Calculated properties

Formula	Symmetry	System	Theory	Remark	Result
MgZnO2	Cm	(010) surface, 8.1 Å film	DFT (LDA)	-	electron affinity 3.83 eV
Sb2SeTe2	R-3m, #166	free-standing 2D crystal, 2-layer slab	PBE+D4	-	cleavage energy 0.48 J/m2
zinc-blende AlAs	F-43m	neutral Al-on-As antisite, 54-atom cell, Al-rich	DFT-PBE	doubtful: it includes the strain energy of another functional's geometry	formation energy 2.65 eV
Al2InB3As6	Cm, #8	-	DFT-PBEsol	-	formation energy 0.10 eV/atom